PET-OMAD-S (machine-learned potential) run on Al2Ga3N6Y (C222, No. 21) (remark: without LO-TO splitting) finished: highest-frequency Γ mode without LO–TO splitting = 695 cm-1
HSE06+D3(BJ) run on AgSb2F12 (silver(II) hexafluoroantimonate) (P-1, No. 2), -0.8% biaxial strain in the (001) plane finished: calculated E_g = 0.00 eV
BEEF-vdW run on AsCa3Hg2P3 (Cm, No. 8) finished: density of states N(E) averaged over approximately E_F ± 0.2 eV = 0.062 states/eV per atom
PET-OMat-S (machine-learned potential) run on Ni5PdPt4 (P4/mmm, No. 123) finished: heat of formation = -0.08 eV atom⁻¹
DFT (PBEsol) run on NpCuSbO (P4/nmm), +3.6% shear strain between [110] and [001] finished: magnetic moment per atom = 0.81 μB/atom
PET-OMat-S (machine-learned potential) run on GaNi2Y (P6_3/mmc, No. 194), -1.5% biaxial strain in the (0001) plane finished: elastic strain energy = 5.483 meV/atom, mean biaxial stress (tension positive) = -3.743 GPa
PBEsol+SOC run on BiCl6V (R-3, No. 148) finished: density of states N(E) averaged over approximately E_F ± 0.2 eV = 0.713 states/eV per atom, maximum local spin moment = 1.816 μB, maximum magnitude of the site-projected orbital moment = 0.074 μB
r2SCAN+D3(BJ) run on Mo3S7TeZr (P3m1, No. 156) finished: lattice constant a = 3.308 Å, unit cell dimension c = 25.00 Å, calculated density = 5.122 g/cm^3, mean distance to the closest neighbouring atom = 2.473 Å
DFT (r2SCAN) run on NaCl-type indium arsenide, at 1 GPa finished: density of states N(E) averaged over approximately E_F ± 0.2 eV = 0.534 states/eV per atom, average band velocity magnitude at E_F = 8.042 10⁵ m/s, modulus of rigidity (Hill average) = 34.11 GPa, Young's modulus E in the Hill approximation = 89.18 GPa, elastic modulus C11 = 158.5 GPa, elastic modulus C12 = 36.31 GPa; vs expt.: InAs (F-43m) at ambient pressure: shear modulus 28 GPa, Young's modulus 74 GPa
SCAN0 run on C6H2B2Br2Se4 (P-1), on the lattice of C6H2B2Cl2Se4 finished: calculated E_g = 4.76 eV
hybrid DFT (HSE06) run on Pb2SSe3Zn2 (R3m, No. 160), on the lattice of Pb2Cd2SSe3 finished: calculated E_g = 1.39 eV
LAK run on PbNiC2O6 (R-3m), at 5 GPa (remark: doubtful) finished: m_e* = 1.80 mₑ